First-principles data

AlH(Me-amd) adsorbed on Cu(111), Me-amd: N,N'-dimethylacetamidinate
functional: rev-vdW-DF2
Al-H bond length within the adsorbate: 1.76 Å

AlH(iPr-amd) adsorbed on Co(0001), iPr-amd: N,N'-diisopropylacetamidinate
functional: rev-vdW-DF2
remark: some starts fell apart, so it may be short-lived
Al-H bond length within the adsorbate: 1.59 Å